amorphous form of InGaZnO4, O atom (bonded to 1 Ga and 2 Zn at 1.84 to 1.98 Å), quenched structure 4, no defects / HSE06 on r2SCAN geometries (remark: such values missed their lab check; a learned potential made the glass) / quadrupole coupling C_Q of ¹⁷O: 4.25 MHz